First-principles data

crystal, space group, system, functional, result
MgKP, "P4/nmm, #129", carriers: electrons, "PBEsol, with HSE06's band energies", "best-axis electron mobility from a full-matrix-element calculation 230 cm2/V·s; basal-plane electron mobility (tetragonal, trigonal or hexagonal crystal) 230 cm2/V·s; mobility of electrons along the unique axis c of a uniaxial crystal 180 cm2/V·s; n-type weighted mobility μn(md*/m0)^(3/2) 23 cm2/V·s; momentum relaxation time τm of electrons 29 fs; absolute value of the Seebeck coefficient S at n = 10¹⁸ cm⁻³ (n-type, same model) 270 μV K⁻¹"
Pb2TeI2, "P-3m1, #164", carriers: electrons, "PBEsol, with HSE06's band energies", "best-axis electron mobility from a full-matrix-element calculation 170 cm2/V·s; basal-plane electron mobility 170 cm2/V·s; mobility of electrons along the unique axis c of a uniaxial crystal 18 cm2/V·s; n-type weighted mobility μn(md*/m0)^(3/2) 26 cm2/V·s; momentum relaxation time τm of electrons 15 fs; absolute value of the Seebeck coefficient S at n = 10¹⁸ cm⁻³ (n-type, same model) 360 μV K⁻¹"
Mg3ZnO4, Pm-3m, carriers: electrons, "PBEsol, with HSE06's band energies", "best-axis electron mobility from a full-matrix-element calculation 290 cm2/V·s; n-type weighted mobility μn(md*/m0)^(3/2) 48 cm2/V·s; momentum relaxation time τm of electrons 51 fs; absolute value of the Seebeck coefficient S at n = 10¹⁸ cm⁻³ (n-type, same model) 290 μV K⁻¹; share of electron resistivity from LA and TA phonon scattering (nearest 5%) 0.0 %; electron density-of-states effective mass (HSE06) 0.30 mₑ"
chalcopyrite AlCuS2, "I-42d, #122", carriers: electrons, "PBEsol, with HSE06's band energies", "best-axis electron mobility from a full-matrix-element calculation 400 cm2/V·s; basal-plane electron mobility (tetragonal, trigonal or hexagonal crystal) 400 cm2/V·s; c-axis electron mobility 270 cm2/V·s; n-type weighted mobility μn(md*/m0)^(3/2) 130 cm2/V·s; momentum relaxation time τm of electrons 73 fs; absolute value of the Seebeck coefficient S at n = 10¹⁸ cm⁻³ (n-type, same model) 360 μV K⁻¹"